Calculated properties

[r2SCAN] BeB12H12 [R-3]: E_form = -0.21 eV per atom
[r²SCAN+U] CoMn2O4 [I41/amd]: E_form = -1.84 eV per atom